In4 N1 Sb3 (I-42m, tetragonal) | HSE06 hybrid DFT | V/N: 28.7 Å3/atom
ordered Cd0.6Zn0.4Te (Cm, monoclinic) | DFT (PBEsol) | formation enthalpy: -0.38 eV atom⁻¹
Na2NiO2 (Immm), -0.5% biaxial strain in the (100) plane | r2SCAN meta-GGA | longest Na bond length in the first coordination shell: 2.295 Å | out-of-plane strain normal to (100): 0.131 %
Ag8 Tl1 (I4/mmm, tetragonal) | r2SCAN+rVV10 | V/N: 17.7 Å3/atom